Simulation summary

We ran r2SCAN+rVV10 on Ag15BS16Se8Sn7Tc in P1, triclinic and found that its net spin moment is 0.0 μB per atom.